Computed values

We ran r2SCAN0 with 13% exact exchange on Ba4TiP4 (P-43n) (share: 13) and found that its band gap by r2SCAN0 with 13% exact exchange is 1.94 eV.